Simulation summary

cubic gallium arsenide, Ag_Ga center by DD-RSH-CAM (remark: spin-orbit coupling matters here, and is left out; may be too deep; less sure for a partly filled d or f shell) => (-/0) thermodynamic transition level above the valence band edge 0.37 eV, (-/0) thermodynamic transition level below the conduction band edge 1.20 eV, (2-/-) thermodynamic transition level above the valence band edge 0.77 eV, (2-/-) thermodynamic transition level below the conduction band edge 0.80 eV; vs experimental value: GaAs (F-43m): defect level above the valence band = 0.238 eV (single crystal, for Ag, acceptor), defect level above the valence band = 0.238 eV (for Ag, acceptor, substitutional on Ga site, luminescence), defect level above the valence band = 0.238 eV (for Ag, acceptor, second of two levels)
step in which adsorbed Ti(NH)I3 and adsorbed H react to give adsorbed Ti(NH)I2 and adsorbed HI on N/Ti-terminated TiN(100) by r²SCAN+rVV10//rev-vdW-DF2 (remark: the same calculation in rev-vdW-DF2 missed its lab check; only an estimate, as no saddle converged; the top lies below the separated reactants or products) => activation energy relative to the separately adsorbed reactants 1.87 eV
OH-covered amorphous InGaZnO4 (6.9 nm⁻²), etch step HF(g) → F (on 1 Ga) + H (on 1 O) (HF splitting its H-F bond, starting over Ga and O), 1.16 nm² cell by r²SCAN+rVV10 (remark: not checked against measurements; one patch of a glass that a learned potential made; other bonds change too; the surface is metastable, as it has a lower form) => reaction energy of the same dissociation from separated reactants to the lowest-energy product found (bonding may differ from the equation) -1.67 eV
wurtzite GaN (P63mc), Cu on Ga's site, net spin 1 μB at charge -1 and 0 μB at charge -2 by HISS => mass-weighted structural difference ΔQ = (Σ m_i ΔR_i²)^½ between charge states -1 and -2 1.00 amu^½ Å, ΔR_max between charge states -1 and -2 0.14 angstrom
zinc-blende SiGe, S_Si center, an ordered alloy, net spin 1 μB at charge +1 and 0 μB at charge 0 by HSE06 (remark: such barriers missed their lab check, and real ones can be far lower) => non-radiative electron-capture barrier by Marcus theory, starting from charge state +1 0.76 eV
the reaction AlH(hfac)* → Al(hfac)* + H* on Rh(111), hfac: hexafluoroacetylacetonate by rev-vdW-DF2 (remark: this method missed its lab check) => intrinsic activation energy of the surface step, from the adsorbed reactant 0.09 eV
the aqueous cleavage of the Si-O bond of SiF3-OSiH3 (a cluster model of SiO2) by HO2⁻ (keeping its O-O bond), 3 further explicit waters, etchant at 1 mol/L, associative path by PBE0-D3(BJ)/SMD//B3LYP-D4 (remark: this method missed its lab check; the change with temperature is unreliable) => common logarithm of the transition-state theory (TST) rate per bond per second in 1 molar etchant at 80 °C 3.6
rearranged hydroxylated h-La2O3(0001) (OH-terminated) + 5.0 adsorbed HF/nm², 1.20 nm² cell by r²SCAN+rVV10 (remark: a rebuilt layer, which a real surface needn't reach) => energy of the highest occupied electronic state in the slab's upper half, with the vacuum level at zero -5.82 eV, local LUMO energy in the slab's upper half (vacuum level as zero) -1.05 eV